DFT results

a free-standing (100) film of 6 cation layers cut from polar orthorhombic (Pca21) ZrO2 (polar axis c, 1×2 cell, bare, doped with 1 Ca for Zr and 1 O vacancy per 51 Å² cell, dopants in the middle layers) was studied in one-shot HSE06 on r2SCAN+rVV10 orbitals and geometries (remark: not checked against measurements; the doped film is only metastable; includes a rearrangement of a face), where its solution energy (taking up rock-salt CaO and giving off monoclinic ZrO2) equals 0.961 eV per Ca.